DFT results

Calculations on Ta on Hf's site next to interstitial H in HfO2 in Pca21 (charge -3, spin 1/2, about C1 symmetry, nucleus: Hf with 8 O at 2.03 to 2.61 Å, 3.65 Å from the atom with the most spin) with PBEsol on HSE06 geometries (remark: the electron may be partly the host's own) yield a spin density integrated over the atom's Voronoi cell of 0.006 electrons.
With r²SCAN on HSE06 geometries, we obtain for a defect pair of fluorine incorporated on the carbon sublattice and a carbon-on-silicon antisite in 4H-carborundum (4H polytype, charge +2, spin 1/2, on the hexagonal site of Si and the quasi-cubic site of C, about Cs symmetry, nucleus: C with 1 C at 1.57 Å and 3 Si at 1.92 to 1.97 Å, 1.57 Å from the atom with the most spin) a spin density integrated over the atom's Voronoi cell of -0.002 electrons.
Calculations on a defect pair of interstitial nickel and a substitutional selenium dopant in diamond cubic elemental silicon (charge +1, spin 1/2, about Cs symmetry, nucleus: Si with 4 Si at 2.35 to 2.36 Å, 7.89 Å from the atom with the most spin, mean of 2 alike) with PBEsol on HSE06 geometries (remark: probably depends on the cell's size) yield a spin density integrated over the atom's Voronoi cell of 0.010 electrons.